Crystal; Space group; Functional; Volume [Å³/atom]
Pd4CoSb2; P63cm; r²SCAN+rVV10; 16.4